With r2SCAN+D3(BJ), we obtain for C28H26Si2 in P-1 (remark: doubtful: two programs disagree under rVV10) an electron band mass of 3.19 m₀. With HSE06, we obtain for Na2YAsO4 in P2/m an electron band mass of 0.46 m₀. Calculations on GaIn7Se4S4 in P3m1 (+0.75% axial strain in the [0001] direction) with rev-vdW-DF2 yield an electron band mass of 0.11 m₀. With r²SCAN, we obtain for Hf2GeSiO8 in I-4 an electron band mass of 1.40 m₀. With GGA-PBEsol, we obtain for AgAlSe2 (silver aluminum selenide) in P3m1 an electron band mass of 0.09 m₀. With TASK, we obtain for MgCdZn4Se6 in P3m1 an electron band mass of 0.18 m₀. With HSEsol, we obtain for Fr3HCl2 in P-3m1 an electron band mass of 0.42 m₀. Calculations on C2H6IP in Pbca with rVV10 yield an electron band mass of 1.51 m₀. Calculations on Sr2CaNAs in Imma with GGA-PBEsol (remark: doubtful: the gap is so narrow that the bands may be inverted) yield an electron band mass of 0.12 m₀. With vdW-DF, we obtain for SrCaZnP2 (strontium calcium zinc phosphide) in Cmc21 an electron band mass of 0.34 m₀. With MS2, we obtain for FrCrSe2 (francium chromium selenide) in R-3m an electron band mass of 0.47 m₀. With WC, we obtain for intermetallic CsAu in Pm-3m (pressurized to 2 GPa) an electron band mass of 0.18 m₀. Calculations on MnLaSbO6 in P312 with rVV10+U yield an electron band mass of 1.56 m₀. Calculations on V2WO8 (vanadium tungsten oxide) in Cmm2 with r²SCAN yield an electron band mass of 0.83 m₀. Calculations on delafossite CuScO2 in R-3m with GGA-PBEsol yield an electron band mass of 0.66 m₀. With SCAN+rVV10, we obtain for ZnPtC4N4 in P42/mcm (pressurized to 3 GPa) an electron band mass of 1.62 m₀. With r²SCAN, we obtain for a sheet of ScGeBiTe4 (+1% biaxial strain in its plane) an electron band mass of 0.50 m₀. Calculations on Rb2CaMgSb2 in P-4m2 (on the lattice of Rb2CaMgBi2) with LDA yield an electron band mass of 0.15 m₀. Calculations on KTlO (potassium thallium oxide) in C2/m (+1.6% axial strain in the [100] direction) with r²SCAN yield an electron band mass of 0.42 m₀. Calculations on Cd2PtO4 (cadmium platinum oxide) in Cmmm with GGA-PBEsol (remark: doubtful: the gap is so narrow that the bands may be inverted) yield an electron band mass of 0.26 m₀. With rev-vdW-DF2, we obtain for Mo3WTe8 (molybdenum tungsten telluride) in Imm2 (ε_biax = +0.75% in the (010) plane) (remark: doubtful) an electron band mass of 0.50 m₀. With LDA, we obtain for C2H6Cl5TaTe in Cmc21 (remark: doubtful) an electron band mass of 4.58 m₀. With LDA+U, we obtain for ZrTiO4 (zirconium titanium oxide) in I41md an electron band mass of 1.05 m₀. With LDA, we obtain for C5H10N2Se2 in C2/c an electron band mass of 2.59 m₀.